* GeSb2Te4(0001) deposited on Zr2N2S(0001): r2SCAN+rVV10 with HSE06 band edges valence-band offset (GeSb2Te4 minus Zr2N2S) 1.11 eV
* SnSe(100) [Pnma] deposited on Bi2Se3(0001): r2SCAN+rVV10 with HSE06 band edges valence-band offset (SnSe minus Bi2Se3) 0.97 eV
* I-42d CdSnP2(100) on F-43m CuBr(100), fit 2: r2SCAN+rVV10 with dielectric-dependent hybrid r2SCAN band edges (remark: not checked against measurements) valence-band offset (CdSnP2 minus CuBr) 0.90 eV, conduction-band offset (CdSnP2 minus CuBr) -0.49 eV
* cubic GeTe(100) deposited on MgSb2O6(100): r2SCAN+rVV10 with HSE06 band edges valence-band offset (GeTe minus MgSb2O6) 3.78 eV, conduction-band offset (GeTe minus MgSb2O6) 0.79 eV
* CaTe(100) deposited on MgCO3(10-14): r2SCAN+rVV10 with HSE06 band edges valence-band offset (CaTe minus MgCO3) 4.05 eV, conduction-band offset (CaTe minus MgCO3) -1.07 eV
* AlInP2(100) [zincblende (110)] deposited on cubic HfO2(110): r2SCAN+rVV10 with HSE06 band edges valence-band offset (AlInP2 minus HfO2) 3.09 eV, conduction-band offset (AlInP2 minus HfO2) -0.15 eV
* BaSnF6(10-10) deposited on SrO(100): r2SCAN+rVV10 with HSE06 band edges valence-band offset (BaSnF6 minus SrO) -3.48 eV, conduction-band offset (BaSnF6 minus SrO) -0.51 eV
* SiB3(010) deposited on BaF2(110): r2SCAN+rVV10 with HSE06 band edges valence-band offset (SiB3 minus BaF2) 4.94 eV, conduction-band offset (SiB3 minus BaF2) -1.71 eV
* Ca4Sb2O(001) deposited on CaBr2(010): r2SCAN+rVV10 with HSE06 band edges valence-band offset (Ca4Sb2O minus CaBr2) 3.61 eV, conduction-band offset (Ca4Sb2O minus CaBr2) -0.91 eV
* BaMg2Sb2(0001) deposited on Cu2CdGeSe4(001): r2SCAN+rVV10 with HSE06 band edges valence-band offset (BaMg2Sb2 minus Cu2CdGeSe4) 0.61 eV, conduction-band offset (BaMg2Sb2 minus Cu2CdGeSe4) 0.94 eV
* BaTiF6(11-20) deposited on LiBr(110): r2SCAN+rVV10 with HSE06 band edges valence-band offset (BaTiF6 minus LiBr) -4.05 eV, conduction-band offset (BaTiF6 minus LiBr) -3.54 eV
* tetragonal ZrO2(001) deposited on Ba2ZnSb2(010): r2SCAN+rVV10 with HSE06 band edges valence-band offset (ZrO2 minus Ba2ZnSb2) -4.41 eV, conduction-band offset (ZrO2 minus Ba2ZnSb2) 0.67 eV
* I-42d CdSnAs2(110) on P-4m2 InGaAs2(112) [zincblende (110)], fit 3: HSE06 hybrid DFT (remark: not checked against measurements) valence-band offset (CdSnAs2 minus InGaAs2) 0.03 eV, conduction-band offset (CdSnAs2 minus InGaAs2) -0.37 eV
* Al2TiO5(011) deposited on AgInS2(110): r2SCAN+rVV10 with HSE06 band edges valence-band offset (Al2TiO5 minus AgInS2) -2.06 eV, conduction-band offset (Al2TiO5 minus AgInS2) 1.20 eV
* tetragonal BaTiO3(110) deposited on AlAs(110): r2SCAN+rVV10 with HSE06 band edges valence-band offset (BaTiO3 minus AlAs) -3.21 eV, conduction-band offset (BaTiO3 minus AlAs) -1.91 eV
* P-4m2 AlInAs2(100) [zincblende (110)] on I-42d ZnSnP2(110): r2SCAN+rVV10 with dielectric-dependent hybrid r2SCAN band edges (remark: not checked against measurements) valence-band offset (AlInAs2 minus ZnSnP2) 0.17 eV, conduction-band offset (AlInAs2 minus ZnSnP2) -0.02 eV